silver, (001) surface, 10.1 Å thick film by EAM (force field) => E_surf 0.98 J m⁻² [measured: Ag (Fm-3m): mean surface energy 1.1 J/m²]
Co3Ru2Si5 in P4/mmm, (110) surface, 6.1 Å thick film by DFT (PBE) (remark: doubtful: it includes the strain energy of another functional's geometry) => E_surf 1.17 J m⁻²
B3Sb2As in Imm2, (100) surface, 5.4 Å thick film by SCAN (remark: doubtful: it includes the strain energy of another functional's geometry) => E_surf 1.36 J m⁻²
palladium, (110) surface, 11.0 Å thick film by r2SCAN meta-GGA (remark: doubtful: it includes the strain energy of another functional's geometry) => E_surf 1.84 J m⁻² [measured: Pd (fcc, Fm-3m): mean surface energy 2.1 J/m²]
ordered Ta0.5Nb0.5C in P-6m2, (11-20) surface, 7.8 Å thick film by DFT (PBE) => E_surf 3.37 J m⁻²
beta-tin in I4_1/amd, (001) surface, 6.3 Å thick film by PET-OMat-S (machine-learned potential) => E_surf 0.26 J m⁻² [measured: Sn (I41/amd): mean surface energy 0.68 J/m² (solid at melting point)]
titanium monosilicide in Cmmm, (010) surface, 6.3 Å thick film by WC (remark: doubtful: it includes the strain energy of another functional's geometry) => E_surf 1.30 J m⁻²
ilmenite-type lithium niobate in R-3, (0001) surface, 18.9 Å thick film by DFT (PBEsol) => E_surf 0.28 J m⁻²